crystal  space group  system  method  remark  workfunction [eV]
monoclinic BaIrCu  C2/m, #12  (100) slab, 5.3 Å film  DFT (r2SCAN)  doubtful  2.23